DFT results

Task: estimate the DFT-r2SCAN result for SiO2 (space group P41212) (α-cristobalite structure, in tension along [100], other stresses relaxed).
Answer: lowest vibrational frequency of a small supercell strained 36.7% in tension (rigid translations removed, imaginary shown as negative) 2.75 THz

Q: What does HSE06 on r2SCAN geometries give for an O atom (bonded to 3 Ga; 2.60 Å from the defect) at an O vacancy with one H 3.0 Å away (charge -1; as H on metal; the missing O was bonded to 2 Ga and 2 Zn; the metals nearest to the vacant site are Ga at 1.1 Å, Ga at 1.7 Å, Zn at 2.5 Å, Ga at 3.2 Å and Zn at 3.4 Å) in a-GaZnO (Ga:Zn = 2:1) (remark: such values missed their lab check; a learned potential made the glass; metals trap two of the electrons; includes a lasting rearrangement of the glass)?
A: The ¹⁷O quadrupole coupling C_Q (eQV_zz/h) is 5.63 MHz.